Computed values

formula & case & theory & closest Ta-Cu approach [angstrom] & Bader charge q_B of the Ta impurity [e] & GB expansion along the plane normal, referenced to the clean GB [angstrom] \\
\hline
Ta solute at the Σ13(431)[-111] symmetric tilt grain boundary of fcc Cu & replacing Cu, 3.07 solute atoms per nm² & r²SCAN & 2.58 & 1.25 & 0.08 \\